Computed values

mBJ gives chalcopyrite copper indium sulfide (under 4.5 GPa) a calculated lowest direct band-gap energy E_dir of 0.858 eV. In the lab, CuInS2 (chalcopyrite, I-42d) at ambient pressure shows a band gap of 1.5 eV.
PBEsol gives HgPbTeSe (Pmm2, #25) a volume of 36.8 Å³ per atom.
BEEF-vdW gives Y2SnN (R-3m, #166) a N(E) within ~0.2 eV of E_F of 0.292 states/eV per atom and a mean carrier speed at the Fermi energy of 5.877 10⁵ m/s.
SevenNet-0 (machine-learned potential) predicts that V2NbSb (Ama2, #40) has a formation energy from the elements of -0.09 eV per atom.